Compound & Space group & System & Functional & Remark & Result \\
\hline
P42/nmc tetragonal HfO$_2$, La on 6.25% of cation sites, compensating O vacancies on 1.56% of O sites & - & clamped to the polar phase's (111) plane at +1% biaxial strain, in its own lowest orientation, one quasi-random Hf30La2O63 cell & r²SCAN+rVV10 & the tetragonal cell is distorted, and is tetragonal only on average & volumetric mass density 10.138 g/cm^3; effective frequency of the polar phonons 236 cm^-1 \\
solid Zn(Et)2 & - & molecular crystal, space group I41md, 2 formula units per primitive cell & rev-vdW-DF2 & this method missed its lab check on differences between like compounds; probably too high, as the crystal has no thermal expansion or disorder & solid-to-vapor entropy change at 1 bar and 298 K 196 J/(mol K) \\
reaction Ir(acac)3(g) + SiH2Cl2(g) → IrSi(s) + 3/2 CH3CHCH2(g) + 3 CH2CO(g) + 3/2 C2H4(g) + 3/2 CO2(g) + 2 HCl(g) & - & acac: acetylacetonate & optB88-vdW//rev-vdW-DF2 & this method missed its lab check, putting depositions too far uphill & ΔE$_{el}$ for the reaction 5.39 eV; Gibbs reaction energy at 200 °C, all gases at 1 bar each -1.10 eV; Gibbs reaction energy at 300 °C, all gases at 1 bar each -2.31 eV; Gibbs reaction energy at 400 °C, all gases at 1 bar each -3.52 eV \\
monoclinic HfO2 & P21/c & B on Hf's site, charge -1, C1 symmetry, local vibrational mode: the highest of 3 & RPBE at r²SCAN's lattice & its lab check passed, but had no case like this & ω$_{harm}$ 1278 cm^-1 \\
gas-phase dissociation Mo(vinyl)F5 → MoF5 + C2H3 & - & - & r²SCAN-D4//ωB97X-D3(BJ) & not checked against measurements & bond dissociation energy D_0 1.59 eV \\
the aqueous equilibrium [Fe(CH3N5)(OH)(H2O)4]²⁺ ⇌ [Fe(CH3N5)(OH)2(H2O)3]⁺ + H⁺ & - & ligand, in any protonation state: 5-aminotetrazolate & ωB97M-V/SMD//B3LYP-D4 with no outer waters and a literature proton hydration energy & this method missed its lab check; the method's mean absolute error on like measurements is 4.1 log units & dissociation constant (pKa, 25 °C) -0.6; Δ$_r$G⦵(25 °C) -3.6 kJ mol⁻¹ \\
a free-standing (10-10) film of 6 cation layers cut from wurtzite (P63mc) ZnO & - & 2×1 cell, with 2 × (O replaced by 2 F) on each face per 34 Å² cell & PBEsol on r²SCAN+rVV10 geometries & not checked against measurements & γ$_{surf}$ (mean of both faces, relative to the crystal and free HF and H2O at 0 K) -0.10 J/m²; energy relative to the bulk wurtzite (P63mc) phase and free HF and H2O at 0 K -17.3 meV per cation; energy of the exchange reaction between the bare film and HF, evolving H$_2$O, per O replaced by 2 F (negative if exothermic) -1.152 eV; abs. face-to-face vacuum-level offset 0.00 eV \\
amorphous Al2O3 with 7.2 OH per nm² & - & reaction Mo(CO)6 → Mo(CO)5* + CO at a full inhibitor layer of 1,2,4-triazole (bound by triazole + OH* → C2H2N3* + H2O; 2.7 per nm²), less one molecule per cell,, 1.11 nm² cell & optB88-vdW//r²SCAN+rVV10 & not checked against measurements; one patch of a glass that a learned potential made; the slab has a lower form & TS energy relative to separated reactants 0.44 eV; activation barrier relative to the adsorbed state 1.20 eV; energy change of reaction from isolated reactants to adsorbed products -0.12 eV; ΔE$_{rxn}$ (separated reactants → separated products) 0.23 eV \\
Al(C2H5)3 adsorbed on Al/Sc-terminated Al3Sc(111) precovered with 6.9 Cl per nm² & - & 1.16 nm² cell & rev-vdW-DF2 & - & net QTAIM charge on the adsorbate 0.09 e; adsorbate-induced work function change 0.40 eV; ω$_{max}$ of the adsorbate (harmonic) 2986 cm^-1 \\
gaseous PdF3 & - & name: palladium trifluoride & B2GP-PLYP-D3(BJ)//ωB97X-D3(BJ) & not checked against measurements; the double hybrid and the other functionals disagree; spin-contaminated; an electronic state is unsure & VIE 13.63 eV \\
bixbyite In2O3 & Ia-3 & Rh on In's site, S6-symmetric In site, neutral & PBEsol (partly with r²SCAN force constants) + T-matrix and Boltzmann transport & the same calculation in r2SCAN missed its lab check & k$_L$ (300 K, defect conc. 1e17 cm⁻³) 12.8 W/mK; lattice component of the thermal conductivity at 300 K with 1 × 10¹⁸ defects per cm³ 12.8 W/mK; k$_L$ (300 K, defect conc. 1e19 cm⁻³) 12.7 W/mK; κ$_{latt}$(300 K) at a defect concentration of 1×10²⁰ cm⁻³ 12.3 W/mK; k$_L$ (300 K, defect conc. 1e21 cm⁻³) 9.91 W/mK \\
bare (10$\bar{1}$0) face of GaN & - & surface N atom (bonded to 4 Ga; 0.9 Å below the surface's top heavy atom; one of 6 alike) & r²SCAN+rVV10 & - & smallest bonded N–Ga distance 1.90 Å; longest N–Ga bond length 2.01 Å \\
dissociative attachment of an electron to an isolated Ti(NH$_2$) molecule yielding NH$_2$⁻ and atomic Ti & - & - & PBE0-D3(BJ)//ωB97X-D3(BJ) & not checked against measurements; a ground state's spin is unsure & E$_{th}$ (thermochemical, 0 K) 3.09 eV \\
hexagonal La$_2$O$_3$ & - & H-O pair ($\mathrm{H_{i}}$–$\mathrm{O_{i}}$), charge 0, spin 1/2, about Cs symmetry, nucleus: O with 1 O at 2.02 Å and 4 La at 2.32 to 2.54 Å, with the most spin & DFT-HSE06 & this charge is never the stable one & smallest-magnitude principal value of the ¹⁷O hyperfine tensor -19.2 MHz; ¹⁷O HFC principal value A$_{ii}$ (second largest in magnitude) -20.1 MHz; largest-magnitude principal value of the ¹⁷O hyperfine tensor -263 MHz; core contribution to the ¹⁷O Fermi contact term 70.6 MHz \\
amorphous InGaZnO$_4$ surface at a coverage of 6.9 OH per nm² & - & surface O atom (bonded to Zn, and to W of the adsorbate; 0.3 Å below the adsorbate-free surface's top heavy atom) beside intact adsorbed WF6, coverage 0.86 per nm² & r²SCAN on r²SCAN+rVV10 geometries & one small patch, and a learned potential made the glass; the surface is metastable, as it has a lower form; a bond of the surface opens & Bader effective charge of oxygen in the ground state -1.06 e; Bader charge of O with the core hole (hole charge included) -0.69 e \\
clean (001) surface of C54-type TiSi$_2$ & - & full inhibitor layer of pyridine (bound by pyridine → C5H4N* + H*), 1.57 nm² cell, 3.8 molecules per nm² & rev-vdW-DF2//r²SCAN+rVV10 & r2SCAN+rVV10 missed its lab check on layers' densities and losses; the slab has a lower form & mean ΔE$_r$ per molecule -1.33 eV; reaction energy of putting back the most weakly held molecule -0.67 eV \\